Simulation summary

formula	system	functional	remark	result
single Ru adatom on Mo(110) with 0.25 ML Ag substituted into the top layer	-	r2SCAN+rVV10	the added element's arrangement is assumed	minimum adatom–Mo distance at the TS of the lowest-barrier hop 2.16 Å; z_TS − z_top(clean) for the lowest-barrier hop 1.51 Å; QTAIM (Bader) charge at the saddle point of the lowest-barrier hop -0.31 e; Hirshfeld spin moment (absolute value) of the diffusing adatom at the top of the lowest hopping barrier 0.58 μ_B
gas-phase reaction SiMe3(NEt2) + H2O → SiMe2(NEt2)(OH) + CH4	-	ωB97M(2)//PBE0-D3(BJ)	-	reaction enthalpy change, ΔH_rxn (298 K) -113.2 kJ/mol
interstitial C at the asymmetric 61.9° grain boundary (1 -5 5)/(-7 -1 1) (Σ17) in fluorite CoSi2	site ranked 3 of 107 from the most stable by a learned potential, 0.99 solute atoms per nm²	r2SCAN + Landauer transport	this method missed its lab check on pure metals' clean boundaries; may depend on the cell's size; may not be converged	solute-induced increase in specific grain boundary resistance 0.13 fΩ m²; RA product 3.09 fΩ m²; mean electron reflectance with the (1 5̄ 5) grain as the incident side 71.3 %; mean electron reflectance with the (7̄ 1̄ 1) grain as the incident side 71.0 %; areal Landauer conductance 0.2299 ×10¹⁵ S/m²
Ge(111), with one H on each top Ge atom	etch step (*Ge)3GeH + H2(g) → (*Ge)2GeH2 + *GeH (H2 breaking the Ge-Ge back bond), 1.25 nm² cell	transition-state theory on RPBE//r2SCAN+rVV10	r2SCAN+rVV10 missed its lab check on barriers	log10 reaction rate (s⁻¹ per free site, from gas, 1 Torr, 25 °C) -43.7; log10 reaction rate (s⁻¹ per free site, from gas, 1 Torr, 250 °C) -23.0; log10 reaction rate (s⁻¹ per free site, from gas, 1 Torr, 600 °C) -11.9